CH2NH2(ads) → CHNH2(ads) + H(ads) on the Mo(111) surface
functional: harmonic transition-state theory on rev-vdW-DF2
remark: this method missed its lab check on barriers
base-10 logarithm of the forward reaction rate constant in s⁻¹ at 200 °C: 7.5
base-10 logarithm of the forward reaction rate constant in s⁻¹ at 300 °C: 8.5
base-10 logarithm of the forward reaction rate constant in s⁻¹ at 400 °C: 9.2
base-10 logarithm of the per-site reverse rate constant in s⁻¹ at 300 °C and unit coverages: 7.2